First-principles data

| formula | method | zero-point energy change on adsorption [eV] | net Bader charge on the adsorbate [e] | work function change on adsorption (one adsorbate per 1.2 nm²) [eV] | highest harmonic wavenumber of the adsorbate [cm-1] |
|---|---|---|---|---|---|
| HN(CH₃)₂ adsorbed on the Mo (111) facet | rev-vdW-DF2 | 0.06 | 0.01 | -0.69 | 3294 |